Calculated properties

Si(111) covered with adsorbed hydrogen, reaction GeH2(g) + H* → GeH3* (insertion in a surface bond) at a surface Si atom, 1.15 nm² cell | HSE06-D3(BJ)//r2SCAN+rVV10 (remark: not checked against measurements; a lower path may exist) | intrinsic activation energy (adsorbed state to transition state): 0.13 eV | TS energy relative to isolated reactants: -0.84 eV | reverse activation energy: 1.53 eV